First-principles data

## interstitial Ge in amorphous SiO$_{2}$, defect charge 0, ensemble average over cells
HSE06 on r2SCAN geometries results
remark: not checked against measurements; a learned potential made the glass; an electronic state is unsure
migration barrier over 10 Å from the lowest-energy site: 2.00 eV

## interstitial Ni in amorphous Si$_{3}$N$_{4}$, defect charge +1, ensemble average over cells
r2SCAN+rVV10 on r2SCAN geometries results
remark: not checked against measurements; a learned potential made the glass; the guest binds to a flaw of the glass in some cells; a lower path may be missing
migration barrier over 10 Å from the lowest-energy site: 2.44 eV

## interstitial Ru in amorphous Si$_{4}$O$_{5}$N$_{2}$, defect charge 0, ensemble average over cells
PBEsol on r2SCAN geometries results
remark: not checked against measurements; a learned potential made the glass
migration barrier over 10 Å from the lowest-energy site: 3.23 eV

## Mo interstitial defect in hydrogenated a-C with 36 at.% H, defect charge 0, ensemble average over cells
DD-PBE0 on r2SCAN geometries results
remark: not checked against measurements; the glass is a bond-switching model; an electronic state is unsure; a lower path may be missing
migration barrier over 10 Å from the lowest-energy site: 4.56 eV

## an extra Na atom in amorphous SiO2 of ordinary density, built by bond switching, charge 0, mean over cells
HSE06 on r2SCAN geometries results
remark: not checked against measurements; the glass is a bond-switching model; charge or spin leaves the guest in some cells; an electronic state is unsure
migration barrier over 10 Å from the lowest-energy site: 0.32 eV

## Cd_i in CDO (SiCOH), CH3/Si = 2/3, defect charge 0, ensemble average over cells
HSE06 on r2SCAN geometries results
remark: not checked against measurements; the glass is a bond-switching model
migration barrier over 10 Å from the lowest-energy site: 0.65 eV

## interstitial Cu in amorphous GeO$_{2}$, defect charge 0, ensemble average over cells
PBEsol on r2SCAN geometries results
remark: not checked against measurements; a learned potential made the glass
migration barrier over 10 Å from the lowest-energy site: 1.26 eV

## ruthenium interstitial in hydrogenated SiCN glass, 21 at.% hydrogen, defect charge 0, ensemble average over cells
r2SCAN+rVV10 on r2SCAN geometries results
remark: not checked against measurements; the glass is a bond-switching model; an electronic state is unsure; the guest binds to a flaw of the glass in some cells; a lower path may be missing
migration barrier over 10 Å from the lowest-energy site: 5.60 eV

## interstitial K in amorphous In$_{2}$O$_{3}$, defect charge +1, ensemble average over cells
DD-PBE0 on r2SCAN geometries results
remark: not checked against measurements; a learned potential made the glass
migration barrier over 10 Å from the lowest-energy site: 2.96 eV

## interstitial Cu in amorphous WO$_{3}$, defect charge +2, ensemble average over cells
HSE06 on r2SCAN geometries results
remark: not checked against measurements; a learned potential made the glass; a lower path may be missing
migration barrier over 10 Å from the lowest-energy site: 2.13 eV

## interstitial Co in amorphous CaMgSi$_{2}$O$_{6}$, defect charge +2, ensemble average over cells
HSE06 on r2SCAN geometries results
remark: not checked against measurements; a learned potential made the glass
migration barrier over 10 Å from the lowest-energy site: 2.25 eV

## zinc interstitial in hydrogenated SiCN glass, 21 at.% hydrogen, defect charge 0, ensemble average over cells
PBEsol on r2SCAN geometries results
remark: not checked against measurements; the glass is a bond-switching model; the guest binds to a flaw of the glass in some cells; may be too low, as a lower state was found; an electronic state is unsure; a lower path may be missing
migration barrier over 10 Å from the lowest-energy site: 2.84 eV